Calculated properties

Sn-doped GaN (P63mc, 1.39% of N sites substituted, 6.1×10²⁰ cm⁻³), neutral dopants in a periodic supercell, undoped r2SCAN lattice parameters, without SOC | DFT-r2SCAN (remark: not checked against measurements) | ΔE_VBM (doped minus undoped, host cores aligned): -0.055 eV | spectral weight P_Km(k) of the valence band edge state: 82 % | Sn-projected weight of the valence-band edge: 0.5 % | VBM spin splitting (minority − majority): 0.007 eV | ΔE_CBM (doped minus undoped, host cores aligned): 0.041 eV | Bloch spectral weight of the CB edge: 95 %